DFT results

formula; symmetry; system; method; magnetic moment [Bohr magnetons per atom]
Cs2RuF2I2Br2; Fmmm, #69; -; DFT (PBEsol); 0.22
RhCo2Ni2Al5; P4/mmm, #123; (110) face, thickness t = 6.1 Å; DFT (PBEsol); 0.04